{"formula": "hydroxylated bixbyite Y2O3(111), with 3.1 bridging OH per nm², after replacing 2.1 OH per nm² by Br", "case": "removal of one surface atom as YBr3(g), 1.94 nm² cell", "xc": "rev-vdW-DF2//r2SCAN+rVV10", "remark": "not checked against measurements; an upper bound", "lowest removal energy found among the sites, with any ligands supplied by the surface [eV]": 11.27}